Simulation summary

When a two-dimensional crystal of CdO (biaxial in-plane strain ε = -2.4%) is calculated with PBE+D3(BJ), the ionization potential is 3.60 eV. We ran PET-OMAD-S (machine-learned potential) on In3Ga3N4As2 [P3m1] ((10-10) plane strained biaxially by +0.5%) and found that its volume is 17.0 Å³/atom.